Calculated properties

LDA run on L12 ScAl₃(111), 9.4 Å thick film (remark: doubtful) finished: electronic density of states near the Fermi level (within about 0.2 eV) = 0.500 states/eV per atom
LDA run on 1T-TiSe2 in P-3m1 finished: electronic density of states near the Fermi level (within about 0.2 eV) = 0.341 states/eV per atom, average vF = 3.626 10⁵ m/s
optB86b-vdW run on 1T-TiTe₂ in P3̄m1, free-standing 2D crystal, 2-layer finished: electronic density of states near the Fermi level (within about 0.2 eV) = 0.471 states/eV per atom
r²SCAN run on TiHf₂NbC₄(010) in C2/m, 4.8 Å thick film finished: electronic density of states near the Fermi level (within about 0.2 eV) = 0.438 states/eV per atom
PBE run on BaFe₂S₃(110) in Cmcm, 13.6 Å thick film (remark: doubtful) finished: electronic density of states near the Fermi level (within about 0.2 eV) = 0.674 states/eV per atom
PBEsol run on RuIr, (0001) film, about 9 Å thick ({0001} on the underlying hexagonal axes) finished: electronic density of states near the Fermi level (within about 0.2 eV) = 0.914 states/eV per atom
PBEsol run on VNiSi in F4̄3m finished: electronic density of states near the Fermi level (within about 0.2 eV) = 1.327 states/eV per atom, average vF = 1.432 10⁵ m/s, spin polarisation near the Fermi level = 78.41 %, largest atomic spin magnetic moment = 0.678 μB, Hill shear modulus = 79.78 GPa, polycrystalline Young's modulus (Hill) = 209.1 GPa
rev-vdW-DF2 run on Ti₂CN(110) in P4/mmm, 12.9 Å thick film finished: electronic density of states near the Fermi level (within about 0.2 eV) = 0.323 states/eV per atom
r2SCAN+D3(BJ) run on 3R-TaS2 in R3m, sheet, 1 layer finished: electronic density of states near the Fermi level (within about 0.2 eV) = 0.758 states/eV per atom
PBE run on TaNbN₂(112̄0) in P6̄m2, 7.4 Å thick film finished: electronic density of states near the Fermi level (within about 0.2 eV) = 0.459 states/eV per atom
r²SCAN run on IrPtGeSi in Pmn21 finished: electronic density of states near the Fermi level (within about 0.2 eV) = 0.131 states/eV per atom
PBEsol run on W₄Mo in C2/m finished: electronic density of states near the Fermi level (within about 0.2 eV) = 0.463 states/eV per atom
WC run on TiNbO4 in I-4m2, (100) surface, 5.9 Å film finished: electronic density of states near the Fermi level (within about 0.2 eV) = 0.391 states/eV per atom, spin polarisation near the Fermi level = 17.44 %, largest atomic spin magnetic moment = 0.247 μB
PBE run on WMo₂(010) in Fmmm, 6.7 Å thick film finished: electronic density of states near the Fermi level (within about 0.2 eV) = 0.893 states/eV per atom
PBEsol run on AgInSn(010) in Cm, 10.6 Å thick film (remark: doubtful) finished: electronic density of states near the Fermi level (within about 0.2 eV) = 0.376 states/eV per atom
PBEsol run on VB, (001)-oriented slab, thickness ≈ 9 Å, Ni substituted for the outermost V finished: electronic density of states near the Fermi level (within about 0.2 eV) = 0.550 states/eV per atom